First-principles data

Within r²SCAN+rVV10, AlCdSbSe(11-20) (R3m) (AlCdSbSe termination above AlCdSbSe) is found to have a direction-averaged surface stress (tensile positive) of 0.4 N/m.
Within r²SCAN with HSE06 band edges, Ag vacancy in AgCu2PSe4 (I-42m) (in the growth that favours it most) is found to have a defect formation energy at the valence band maximum (q = 0) of 0.33 eV and a defect formation energy at the valence band maximum (q = -1) of 0.37 eV.
The (101) surface of Mn3GeC (I4/mcm) (ending in half a plane of C over Mn) was studied in DFT (r2SCAN), where its local moment on the manganese atoms nearest the surface equals 3.29 Bohr magnetons.
Within hybrid DFT (HSE06), Bi2Sr2Ba2O(100) (I4/mmm) (Bi2Sr2Ba2O termination above Bi2Sr2Ba2O, from the bulk band edges) is found to have an E_vac − E_CBM of 2.3 eV.
Within r²SCAN with HSE06 band edges, antisite Al on the Si sublattice in Al2BeSiN4 (I-42m) (remark: further charges may be stable) is found to have a (−/0) CTL above the VBM of 0.90 eV and a (−/0) CTL below the CBM of 3.79 eV.
Within DFT (r2SCAN), L21 GaHfNi2(100) (2 Ni termination above HfGa and, on the other side, HfGa termination above 2 Ni) is found to have a mean E_surf of 2.28 J/m² and an average isotropic surface stress (positive = tensile) of 3.4 N/m.
ScTe(10-10) (P63/mmc) (Te (out of Sc2Te) termination above 2 Sc (out of Sc2Te) and 2 Te) was studied in DFT (r2SCAN), where its surface formation energy equals 0.6 J/m².
Within DFT (r2SCAN), the dilute limit of Nb doping in Al3Hf5N (P63/mcm) (remark: it replaces Hf; with a chemical potential of -0.28 eV for the replaced atom) is found to have a solution energy relative to the elemental solute of -0.43 eV.
V7O13 (P-1) was studied in r²SCAN+U, where its theoretical bandgap equals 0.0 eV.
Within r²SCAN+rVV10, V2Te9(110) (C2/c) (2 Te termination above V) is found to have a shift of the outer Te atoms toward the vacuum, relative to the slab midplane of 0.11 Å.
Within r²SCAN with HSE06 band edges, a P vacancy in AgGeSiP3 (Cm) (2a (0.5, 0, 0.29)) is found to have a (−/0) CTL above the VBM of 0.04 eV and a (−/0) CTL below the CBM of 0.27 eV.
Br vacancy in KInBr3 (P-3) (site 6g at 0.09 0.39 0.12) was studied in r²SCAN+rVV10 with HSE06 band edges, where its photoluminescence linewidth at 300 K for recombination of a valence-band hole with the defect in charge state -1 equals 0.51 eV.
PtRh4Sr2B4(111) (Fmmm) (half a plane of Rh termination above Sr) was studied in DFT (r2SCAN), where its work function equals 3.0 eV.
N on Se's site in ZnBe2Se3 (Cc) (site 4a at 0.13 0.26 0.87) was studied in r²SCAN with HSE06 band edges, where its (−/0) CTL above the VBM equals 0.10 eV and its (−/0) CTL below the CBM equals 3.43 eV.
The (101) surface of ThCr2Si2-type BaRh2As2 (I4/mmm) (ending in half a plane of Ba over Rh) was studied in DFT (r2SCAN), where its work function equals 2.3 eV.
Within DFT (r2SCAN), a self-trapped hole (STH) in AgNbP2O8 (C2/m) is found to have a trapping energy E_trap of 0.60 eV, an Et − Ev of 1.27 eV, a lattice distortion energy of 0.67 eV and a hopping barrier of 0.14 eV.
Within hybrid DFT (HSE06), O on Te's site in InSiTe3 (C2/m) (site 8j at 0.24 0.17 0.74) is found to have a (0/2+) CTL above the VBM of 0.65 eV and a (0/2+) CTL below the CBM of 0.45 eV.
Within r²SCAN+rVV10, K3SbSe3(110) (P213) (Se termination above K) is found to have a shift of the outer Se atoms toward the vacuum, relative to the slab midplane of -0.08 Å.
Zn2MnBa2As2O2(103) (I4/mmm) (MnO termination above Ba and, on the other side, Ba termination above Zn) was studied in DFT (r2SCAN), where its mean E_surf equals 0.70 J/m² and its average isotropic surface stress (positive = tensile) equals 1.0 N/m.
ZrHfO4(211) (I41md) (O termination above Hf, O, O and Zr) was studied in DFT (r2SCAN), where its mean E_surf equals 1.64 J/m² and its average isotropic surface stress (positive = tensile) equals -0.4 N/m.
Si at the Al position in AlInCu2Te4 (I-4) was studied in r²SCAN+rVV10 with HSE06 band edges, where its photoluminescence linewidth at 300 K for recombination of a valence-band hole with the defect in charge state 0 equals 0.24 eV.
Within r²SCAN+U+rVV10, Mo2MnF12(001) (P-1) (F termination above F and F) is found to have an E_cleav of 16.9 meV/Å² and a direction-averaged surface stress (tensile positive) of 0.1 N/m.
The (010) surface of C16H12N2O5Pb (C2/c) (ending in 2 O over 2 H, from the bulk band edges) was studied in r²SCAN+rVV10, where its E_vac − E_CBM equals 3.6 eV.
Ni2MgO4 (I41/a) was studied in DFT (r2SCAN), where its nearest-neighbour bond length d(Ni–O) equals 1.87 Å and its nearest-neighbour bond length d(Mg–O) equals 1.96 Å.
Fe2Sr2LiN3(010) (C2/c) (2 Sr termination above N) was studied in DFT (r2SCAN), where its local moment on the iron atoms nearest the surface equals 2.46 Bohr magnetons.
Within DFT (r2SCAN), InCu2La2(201) (P4/mbm) (Cu termination above La) is found to have a surface formation energy of 0.9 J/m².
NbS3-I (P-1) was studied in r²SCAN+rVV10 with HSE06 band edges, where its p-type doping limit above the VBM equals 0.04 eV and its n-type doping limit below the CBM equals -0.28 eV.
BaSr3O4 (Cmmm) was studied in r²SCAN with HSE06 band edges (remark: only lower bounds), where its p-type doping limit above the VBM equals 0.30 eV and its n-type doping limit below the CBM equals -0.19 eV.
Within DFT (r2SCAN), Sn2Mg3O7(110) (Cmc21) (O termination above Sn, O and MgO, from the bulk band edges) is found to have an IP of 7.2 eV.
Within r²SCAN with HSE06 band edges, I on Te's site in marcasite-type RuTe2 (Pnnm) (in the growth that favours it most) is found to have a midgap formation energy of 1.77 eV.
YTe2Se (Cmcm) was studied in r²SCAN+rVV10, where its interlayer spacing in the crystal equals 12.42 Å and its minimum interlayer atom–atom distance equals 4.28 Å.
Si at the Al position in AlIn2Sb3 (I-4m2) was studied in r²SCAN+rVV10 with HSE06 band edges, where its (0/+) CTL above the VBM equals 0.92 eV and its (0/+) CTL below the CBM equals 0.01 eV.